Crystal & Symmetry & System & Method & Remark & Result \\
\hline
KCu2NbSe4 & #40 & niobium-site tungsten (W(Nb)) & r2SCAN+rVV10 with HSE06 band edges & - & FWHM at 300 K of the luminescence from hole capture by a centre of charge 0 0.24 eV \\
SrAgAsO4 & Cmcm & Si on As's site & r2SCAN with HSE06 band edges & further charges may be stable & emission bandwidth at 300 K for electron capture by a center of charge 0 0.64 eV \\
ordered Hg0.5Cd0.5Te & #160 & Cd and Hg on each other's sites, charge: 0 & r2SCAN+rVV10 & - & swap energy ΔE_swap for two nearby atoms 0.01 eV \\
spinel CdSc2Se4 & - & scandium-site zirconium (Zr(Sc)) & DD-RSH-CAM & - & (+/0) level relative to the valence band maximum 1.69 eV; (+/0) level's depth below the conduction band minimum 0.01 eV \\
Mg3Nb2O8(110) surface & #12 & outermost layer a half-occupied layer of Mg, subsurface O, O, Mg and Nb & r2SCAN & - & vertical relaxation of surface magnesium (negative towards the centre of the slab) -0.39 Å \\
Co3Pt5(104) surface & #123 & outermost layer Co3Pt5, subsurface Co3Pt5 & r2SCAN & - & surface energy γ 1.81 J/m2 \\
GaN & - & complex formed by gallium-site scandium and a gallium self-interstitial (Sc(Ga)–Ga(i)) & HSE06 & Sc_Ga–Ga_i(+1) has rearranged away from the named sites; the host may rearrange around Sc_Ga–Ga_i(0) & metastable (+/0) level relative to the valence band maximum 3.17 eV; metastable (+/0) level's depth below the conduction band minimum 0.02 eV \\
Ba3Ru2O7(103) surface & #139 & outermost layer a half-occupied layer of O, subsurface Ba & r2SCAN & - & surface energy γ 1.26 J/m2 \\
La2RuRh3P4 & P-4m2 & (100) surface, ending in LaRh2P2 over LaRuRhP2 & r2SCAN & - & electron work function 3.93 eV \\
quartz (SiO2) & #154 & complex formed by silicon-site magnesium and the oxygen vacancy (Mg(Si)–V(O)) & PBE0 & the host may rearrange around Mg_Si(0) & E_bind ((Mg(Si)-V(O))[0] formed from Mg(Si)[0] + V(O)[0], > 0 is attractive) 5.63 eV \\
monoclinic ZrO2 & - & complex formed by oxygen-site fluorine and oxygen-site fluorine (F(O)–F(O)) & HSE06 & - & E_bind ((F(O)-F(O))[2+] formed from F(O)[+] + F(O)[+], > 0 is attractive) -0.17 eV; E_bind ((F(O)-F(O))[+] formed from F(O)[0] + F(O)[+], > 0 is attractive) 0.08 eV; E_bind ((F(O)-F(O))[0] formed from F(O)[0] + F(O)[0], > 0 is attractive) 0.13 eV \\
K2AgAs3Se6 & P21/c & Se vacancy, site 4e at 0.09 0.22 0.06, in the growth that favours it most & r2SCAN+rVV10 with HSE06 band edges & further charges may be stable & formation energy (charge +1, Fermi level at VBM) 0.67 eV; formation energy (charge 0, Fermi level at VBM) 1.36 eV \\